compound; space group; case; method; remark; result
BaTiO3 in its perovskite form; -; pseudomorphic (001) layer, in-plane strain ε_xx = ε_yy = -3%, P4mm, pseudocubic axes b ≥ a, one domain, constant-strain conditions at 0 K; r2SCAN+rVV10 with PBEsol's Born charges and ε∞; "this method missed its lab check; the cell is polar, so this may be a frozen ferroelectric's response"; "effective dielectric constant perpendicular to the film plane over a ±1 MV/cm field range 18.9; induced OOP polarization at 1 MV/cm (dielectrically stiffer sense) 1.59 μC/cm²; out-of-plane energy storage density at 1 MV/cm (stiffer polarity) 0.79 J/cm³"
heterogeneous reaction MoF6(gas) + 3 H2(gas) → Mo(solid) + 6 HF(gas); -; -; rev-vdW-DF2; this method missed its lab check, putting depositions too far uphill; "electronic reaction energy ΔE_r 1.44 eV; free energy of reaction, ΔG_r, at 200 °C and a partial pressure of 1 bar for each gas 0.23 eV; free energy of reaction, ΔG_r, at 300 °C and a partial pressure of 1 bar for each gas -0.10 eV; free energy of reaction, ΔG_r, at 400 °C and a partial pressure of 1 bar for each gas -0.42 eV"
gas-phase ion-pair formation e⁻ + GaF3(PMe3) → GaF2(PMe3)⁺ + F⁻ + e⁻; -; -; ωB97M-V//ωB97X-D3(BJ); not checked against measurements; thermochemical reaction threshold ΔE(0 K) 8.44 eV
OH-terminated amorphous InGaZnO4 (6.9 OH nm⁻²); -; "reaction HfCl4 → HfCl3* + Cl* at a full inhibitor layer of (dimethylamino)trimethylsilane (bound by SiMe3(NMe2) + H* → SiC3H9* + C2H7N; 3.4 per nm²), less one molecule per cell,, at a gas pressure of 10 Pa, in a 1.16 nm² simulation cell"; transition-state theory on r2SCAN+rVV10; "not checked against measurements; from a constrained structure, not a true saddle; one patch of a glass that a learned potential made; the product can fall back, so it assumes a further step that takes 1 s; the slab has a lower form; the top may be a constrained point on the way into the layer; with estimated vibrations"; "log10 of the site-normalised net rate (s⁻¹) at 150 °C, parallel reactions not considered 3.4; log10 of the site-normalised net rate (s⁻¹) at 250 °C, parallel reactions not considered 2.7; log10 of the site-normalised net rate (s⁻¹) at 350 °C, parallel reactions not considered 1.3"
H-terminated Ge(110) (one H per surface Ge atom); -; etch step (*Ge)(*GeH)2GeF + H2O(g) → (*Ge)(*GeH)GeF(OH) + *GeH2 (H2O breaking the Ge-Ge chain bond), lateral cell size: 1.36 nm²; r2SCAN+rVV10; -; "ZPE correction to E_a (adsorbed state → TS) -0.14 eV; transition-state ZPVE relative to that of the separated reactants -0.07 eV; ΔE_ZPE of adsorption into the pre-reaction state 0.07 eV; ZPE correction to the reaction energy (separated reactants → product) 0.00 eV"
Pca2_1 HfO2:Si with 6.25% Si on the cation sublattice and 1.56% uncompensated O vacancies on the O sublattice; -; σ = 0, Hf30Si2O63 SQS (one configuration), monodomain, direction 1 = longest axis, direction 3 = +P defined from the fluorite structure; HSE06; not checked against measurements; "piezoelectric stress coefficient e33 -1.85 C/m²; piezoelectric stress coefficient e31 -2.36 C/m²; piezoelectric stress coefficient e32 -1.29 C/m²; piezoelectric stress coefficient e15 -0.57 C/m²; piezoelectric stress coefficient e24 0.63 C/m²"
interstitial O in a stack of monoclinic HfO2(001) sandwiched between Ti3AlC(001) electrodes; -; 2.1 Å from the outermost atomic plane of the electrode at interface 2, 7.5×10¹³ cm⁻²; PBEsol; "one site in one model; includes a wider rearrangement of the stack; the oxide holds a little charge at the Fermi level; only its sign was checked against measurements"; ΔΦ_e, positive for increasing effective work function 0.08 eV
reaction of NH2OH, via its O atom, with the SiO2 cluster model Si(OSiH3)F2-OSiH3 that breaks the Si–O bond in aqueous solution; -; associative pathway, 3 additional explicit waters, etchant concentration 1 mol/L; PBE0-D3(BJ)/SMD//B3LYP-D4; this method missed its lab check; "free energy of the pre-reaction complex with respect to the isolated reactants at 25 °C 29.0 kJ mol⁻¹; free energy of the Si–O bond-forming transition state TS1 relative to the isolated reactants at 25 °C 40.8 kJ mol⁻¹; Gibbs free energy of the first intermediate (adduct) relative to the separated reactants at 25 °C 4.5 kJ mol⁻¹; free energy of the second transition state (formation of the Si–O bond) relative to the isolated reactants at 25 °C 32.3 kJ mol⁻¹; free energy of intermediate 2 (an adduct) with respect to the isolated reactants at 25 °C 27.6 kJ mol⁻¹; ΔG‡ of TS3 (step with 3 H transfers) with respect to the separated reactants at 25 °C 51.8 kJ mol⁻¹"
OH-terminated amorphous HfO2 (6.7 OH nm⁻²); -; "reaction O-[C3H9Si]* + Hf(NMe2)4 → O-Hf(NMe2)3* + [C3H9Si]NMe2 (Hf(NMe2)4 = tetrakis(dimethylamido)hafnium) at a full inhibitor layer of hexamethyldisilazane (bound by SiMe3(NHSiMe3) + H* → SiC3H9* + SiC3H11N; 2.5 per nm²), 1.19 nm² periodic slab model"; ωB97M-V//r2SCAN+rVV10; "not checked against measurements; one patch of a glass that a learned potential made; other bonds change too"; "ΔE_rxn (separated reactants → adsorbed products) -0.47 eV; reaction energy to the fully separated products, referenced to the separated reactants -0.28 eV"
Sb substituting for one Ti atom at a depth of 4.2 Å in Al-terminated γ-TiAl(110); -; hkl relative to the axes of the 4-atom unit cell; rev-vdW-DF2; -; "perpendicular height of antimony measured from the outermost atoms of the clean surface -4.12 Å; off-center displacement of Sb 0.03 Å; shortest d(Sb–Ti) 2.71 Å; shortest d(Sb–Al) 2.93 Å; Sb Bader charge -1.30 e; largest atomic displacement in the host lattice 0.13 Å"
Zn(C2H5)2* dissociation into Zn(C2H5)* and C2H5* on Cl-precovered Rh(111) (6.0 Cl/nm²); -; periodic surface cell of 1.01 square nanometres; harmonic transition-state theory on optB88-vdW//rev-vdW-DF2; "the same calculation in rev-vdW-DF2 missed its lab check on clean surfaces' barriers; any barrier to entering the layer is left out; may be too fast, as any rise to the separated fragments isn't counted"; log10 of the probability of reaction per impinging gas molecule at 300 °C, provided the layer does not block it 0.0
reaction Ir(C2H4)2(Cp)* → Ir(C2H4)2* + (Cp)* on Ir(211); -; -; harmonic transition-state theory on rev-vdW-DF2; "this method missed its lab check on barriers; it probably has a faster way to split; DFT didn't follow the whole path"; "base-10 logarithm of the forward reaction rate constant in s⁻¹ at 200 °C 8.1; base-10 logarithm of the forward reaction rate constant in s⁻¹ at 300 °C 9.0; base-10 logarithm of the forward reaction rate constant in s⁻¹ at 400 °C 9.7; base-10 logarithm of the per-site reverse rate constant in s⁻¹ at 300 °C and unit coverages -10.5; log10 of the reactive sticking probability at 300 °C 0.0"
Al0.75Sc0.25N:B (8.33 cat%), layered hexagonal structure with the layers fixed flat; -; pinned to the wurtzite polymorph's (0001) surface mesh, biaxial in-plane strain of -1%, cation disorder from a single Al32Sc12B4N48 SQS; r2SCAN; not checked against measurements; "a 3.178 Å; lattice parameter c 4.643 Å"
gas-phase reaction Ta(NEt)(NEtMe)3 → Ta(NEt)(NEtMe)2 + NEtMe; -; -; a collision-limit estimate on ωB97M-V//PBE0-D3(BJ); not checked against measurements; "maximum possible log10 k∞ at 200 °C, k∞ in s⁻¹ -20.7; maximum possible log10 k∞ at 300 °C, k∞ in s⁻¹ -13.5; maximum possible log10 k∞ at 400 °C, k∞ in s⁻¹ -8.3"
reaction AlH3(N(CH3)3)* → AlH2(N(CH3)3)* + H* on Al/Ni-terminated NiAl(110) precovered with 22.4 Ni per nm²; -; periodic surface cell of 0.94 square nanometres; harmonic transition-state theory on RPBE//rev-vdW-DF2; may be too fast, as any rise to the separated fragments isn't counted; log10 of the reactive sticking probability at 300 °C 0.0
the gas-phase dissociative electron attachment e⁻ + BHBr → BBr + H⁻; -; -; B2GP-PLYP-D3(BJ)//ωB97X-D3(BJ); not checked against measurements; thermochemical reaction threshold ΔE(0 K) 2.34 eV
interstitial O2 molecule in amorphous In-Ga-Zn oxide (In:Ga:Zn = 1:1:2); -; cavity-adjacent position occupied in the 0 charge state by spin-triplet O2, both O atoms uncoordinated by metal; HISS; "a learned potential made the glass; not checked against measurements, and a related check on crystals missed; one site in one model; includes a lasting rearrangement of the glass"; "trap depth E_c − E_t (0/2-) 1.33 eV; trap depth E_c − E_t (-/2-) 1.62 eV"
beta-silicon nitride; -; Sb(Si) center, charge 0, spin 1/2, about Cs symmetry, nucleus: N with 2 Si at 1.70 to 1.71 Å and 1 Sb at 1.99 Å, 1.99 Å from the atom with the most spin; r2SCAN on HSE06 geometries; this charge is never the stable one; "¹⁴N quadrupole coupling constant e²qQ/h -2.61 MHz; N↑ − N↓ in the atom's Voronoi cell 0.071 electrons"
c-Si (Fd-3m) at a substitutional Al doping level of 9.2×10²⁰ cm⁻³ (atomic fraction 1.85%); -; periodically repeated neutral dopants, lattice constants fixed at the undoped r2SCAN values, no SOC; HSE06 on r2SCAN geometries; not checked against measurements; Fermi energy measured down from the top of the valence band in the dopant-free host with as many holes and a uniform neutralizing background 0.294 eV
one Pb atom on free-standing monolayer 1T-PtS2 with two S vacancies, one in each face and as close as they can be; -; -; HSE06+rVV10 on r2SCAN+rVV10 geometries; "not checked against measurements; the empty opening is metastable"; E_b for penetration through the sheet, from the landing site 1.82 eV
wurtzite aluminum nitride; P63mc; Cr(Al) center, charge state +1, 2 unpaired electrons, free-carrier scattering neglected, directionally averaged; HSE06 (partly with r2SCAN force constants) + T-matrix and Boltzmann transport; "the same calculation in r2SCAN missed its lab check on dopants that give free carriers; the defect's scattering is probably a little low; leaves out scattering by the defect's spin or reorientation"; "lattice thermal conductivity at 300 K for a defect concentration of 1 × 10¹⁷ cm⁻³ 340 W m-1 K-1; lattice thermal conductivity κ_L (300 K, 1e18 defects/cm³) 337 W m-1 K-1; κ_L at 300 K with 1 × 10¹⁹ defects/cm³ 313 W m-1 K-1; 300 K lattice thermal conductivity at a defect density of 1E20 cm-3 213 W m-1 K-1; lattice thermal conductivity at 300 K for a defect concentration of 1 × 10²¹ cm⁻³ 91.4 W m-1 K-1"
bare Cu(111); -; "reaction Hf(NEtMe)4 → C12H31HfN4* + H* (by C-H scission; Hf(NEtMe)4 = tetrakis(ethylmethylamido)hafnium) at a full inhibitor layer of acetic acid (bound by AcOH → C2H3O2* + ½ H2; 6.7 per nm²), 1.48 nm² cell"; optB88-vdW//r2SCAN+rVV10; "not checked against measurements; a product has no bond to the surface, and might desorb; the inhibitors move aside, over an unknown barrier"; ΔE_rxn (separated reactants → adsorbed products) 0.92 eV
Lu5Au2Te2; Cmce; relaxed using the r2SCAN functional, b the shortest axis and a the longest; HSE06 + Boltzmann transport with a constant mean free path; "not checked against measurements; without dispersion, so weakly bound layers or chains may lie too far apart"; "three-axis-averaged transverse orbital Δρ/ρ(0) at Bℓ = 100 T nm (ℓ the mean free path) 3.7 %; three-axis-averaged transverse orbital Δρ/ρ(0) at Bℓ = 1000 T nm (ℓ the mean free path) 94 %; relative resistivity change from orbital motion in a longitudinal magnetic field, averaged over three axes at Bℓ = 100 T nm 1.8 %; relative resistivity change from orbital motion in a longitudinal magnetic field, averaged over three axes at Bℓ = 1000 T nm 29 %"
unsupported (100) thin film of I41/amd anatase TiO2 with a thickness of 8 metal-atom layers; -; 2×1 slab, coverage of 2 H2O per 72 Å² on each face; r2SCAN on r2SCAN+rVV10 geometries; the same calculation in r2SCAN+rVV10 missed its lab check; "E_surf (mean of both faces, relative to the crystal and free H2O at 0 K) 0.4 J m-2; energy of adsorption on the initially bare film, per H2O (negative when energetically favoured) -0.913 eV"
pristine RuAl(110); -; "C atom (bonded to 3 H and O; C-O 1.42 Å; one of 3 alike) of intact adsorbed Ti(OMe)4, adsorbed at an areal density of 1.00/nm²"; r2SCAN on r2SCAN+rVV10 geometries; -; "ground-state partial charge on C from Bader analysis 0.50 e; Bader charge of C with the core hole (hole charge included) -0.60 e; increase in the adsorbate's Bader electron population with the core hole (an overestimate of the charge transfer) 0.51; CLS_max − CLS_min for C 1s over like atoms (initial state) 0.07 eV"
amorphous indium gallium zinc oxide with an atomic ratio of In:Ga:Zn = 4:2:3; -; "O atom (bonded to 3 In and 1 Zn; 2.95 Å from the defect) at interstitial H (charge -1; as H on metal; nearest metals In at 1.8 Å, Zn at 2.3 Å, In at 2.8 Å, Zn at 3.0 Å and Zn at 3.1 Å)"; HSE06 on r2SCAN geometries; "such values missed their lab check; a learned potential made the glass; usually not the lowest form at this charge"; ¹⁷O quadrupolar coupling constant C_Q -2.49 MHz
reaction CH2CNC* + O* → CHCNC* + OH* on the Ru(10-15) surface; -; -; rev-vdW-DF2; not checked against measurements; reaction energy with each species adsorbed separately 0.29 eV
adsorbed Re cluster of size n = 6 on W(110); -; lowest total energy among the structures sampled, no cluster-surface reaction; PBEsol; the same calculation in r2SCAN+rVV10 missed its lab check; "cluster binding energy per atom vs. separated adatoms on the surface (positive = bound) 0.34 eV; energy cost of splitting off one atom as an isolated adatom 0.68 eV; energy per atom above the bulk-metal reference 0.82 eV; binding energy per atom relative to free atoms (positive = bound) 7.96 eV; fragmentation energy, N → 4 + 2 atoms, both fragments adsorbed 1.09 eV; fragmentation energy, N → 3 + 3 atoms, both fragments adsorbed 1.31 eV"
tantalum (Ta); Im-3m; interstitial nickel (Ni(i)) diffusion; r2SCAN; -; "net Bader charge of the Ni atom in the transition state -1.30 e; Ni magnetic moment at the saddle point 0.0 Bohr magnetons; relaxation volume at the saddle point 17.1 Å3; minimum Ni-Ta distance at the transition state 2.22 Å"
clean InP(110); -; "reaction SiH4(g) → SiH3* + H* (dissociative adsorption; SiH3 goes to the P atom and H to the In atom) at two top atoms that surface each other across a trough (bare In and bare P), 1.47 nm² cell"; RPBE//r2SCAN+rVV10; r2SCAN+rVV10 missed its lab check on barriers; "barrier height ΔE‡ referenced to the adsorbed reactant state 0.70 eV; transition-state energy relative to the separated reactants 0.80 eV; reverse activation barrier E_a,r 0.55 eV; maximum cumulative rise in energy from any state to a later one on the reaction profile, net of any dips 0.80 eV"
stack of orthorhombic Hf0.5Zr0.5O2 between TiN(111) electrodes with 5.6 more O per nm²; -; IF1; r2SCAN; one small model of the interface; "number of Ti-O bonds per unit area across the electrode/oxide interface 37.6 per nm²; mean Ti–O bond distance between electrode and oxide 2.23 Å"
BCl3 on the Si(100)-(2×1):Cl surface, one Cl on every dimer atom; -; molecular adsorption, coverage 0.85 nm⁻²; CCSD(T)-corrected RPA+rSE//r2SCAN+rVV10; not checked against measurements; adsorption energy, negative when adsorption is favourable -0.25 eV